short-circuited TiN(111)/Hf<sub>0.5</sub>Zr<sub>0.5</sub>O<sub>2</sub>(001)/TiN(111) capacitor with a polar Pca2_1 film and Ti-terminated electrodes, 8 cation planes, ordered alloy model, TiN in the rock-salt structure strained to fit the film, abrupt interfaces with a single polar domain, P counted from cubic fluorite, top-interface first electrode plane with its metal swapped for W, polarized away from the top interface by PBEsol with a finer k-mesh on r²SCAN+rVV10 geometries (remark: the same calculation in HSE06 missed its lab check; the film became distorted at an interface) → electron barrier (interface that the polarization points away from) 1.12 eV, electron barrier (interface that the polarization points toward) 0.29 eV, hole barrier (interface that the polarization points away from) 2.89 eV, hole barrier (interface that the polarization points toward) 3.71 eV
polar Pca2_1 Hf<sub>0.5</sub>Zr<sub>0.5</sub>O<sub>2</sub>(001) slab between the (110) faces of two molybdenum electrodes shorted together, 8 cation planes thick, ordered alloy, bcc Mo strained to fit the film, abrupt single-domain model, polarization counted from cubic fluorite, with Hf in place of all the outermost cations at its top interface, polarized toward the top interface by PBEsol on r²SCAN+rVV10 geometries (remark: the same calculation in HSE06 missed its lab check) → electron barrier (interface that the polarization points away from) 1.32 eV, electron barrier (interface that the polarization points toward) 1.29 eV, hole barrier (interface that the polarization points away from) 2.71 eV, hole barrier (interface that the polarization points toward) 2.75 eV